Compound, Functional, Remark, Energy of reaction with all species adsorbed separately [eV]
reaction step from MoO₂Cl₂* and BH₂* to MoO₂Cl* and BH₂Cl* on the Mo(321) facet, RPBE//rev-vdW-DF2, this method puts whole depositions too far uphill, 0.75